r²SCAN run on YAm4N5 (space group I4/m, #87) finished: mean Bader charge (Y) = 1.94 e, mean Bader charge (Am) = 1.64 e, mean Bader charge (N) = -1.70 e
r²SCAN run on LaAg2 (space group Cmcm, #63) finished: states at the Fermi level per eV per atom of its element (La 5d) = 0.97, states at the Fermi level per eV per atom of its element (La 4f) = 0.13, states at the Fermi level per eV per atom of its element (Ag 4d) = 0.037
r2SCAN+rVV10 run on Cs4Y3NpTe8 (space group R-3m, #166), Mössbauer hyperfine parameters of 237Np finished: isomer shift against NpAl2 (Np) = 24 mm/s
r²SCAN run on arsenopyrite-type RuSbTe (space group P21/c), 121Sb Mössbauer spectrum finished: isomer shift against InSb (Sb) = -0.29 mm/s, quadrupole coupling (Sb) = -13.36 mm/s, field gradient Vzz (Sb) = 30.5 ×10²¹ V/m², field gradient's asymmetry (Sb) = 0.32
r²SCAN run on Ba2RhHfO6 (space group Fm-3m) finished: net magnetic moment = 0.10 μB/atom
r²SCAN run on Fr3ZnF6 (space group Fm-3m) finished: permittivity at 633 nm (ε1) = 1.8, permittivity at 633 nm (ε2) = 0.08
r²SCAN run on ScMgAg2 (space group P4/mmm) finished: computed band gap = 0.00 eV
r2SCAN + SOC run on BeSiO3 (space group Ibam, #72) finished: r2SCAN gap with the coupling = 6.36 eV